Computed values

The band of the Al-N stretch of NH2 bonded to Al (mixed with the motion of the slab's own bonds; rock of NH2 bonded to Al; 5 modes per cell) at the reacting site after the step N-H* + HfCl4 → N-HfCl3* + HCl on AlN(10-10) surface with each top-layer Al capped by one NH2 and each top-layer N by one H (0.9 nm² per periodic cell) was studied in HSE06-D3(BJ) (remark: the product may have lower forms), where its intensity-weighted band center in the harmonic approximation equals 754 cm^-1.
Within HISS, the N dopant at the O site of amorphous Ga-Zn-O with cation ratio Ga:Zn = 1:2 (E_F at the CBM, chemical potentials referenced to ½N2 and ½O2) (remark: a learned potential made the glass; not checked against measurements, and a related check on crystals missed) is found to have a σ(E_f) over sites, q = +1 of 0.49 eV and a σ(E_f) over sites, q = -1 of 0.37 eV.